Calculated properties

Calculations on NbAu3Zn2 intermetallic (P4/mmm) with DFT-r2SCAN yield a mean atomic volume of 16 Å3/atom.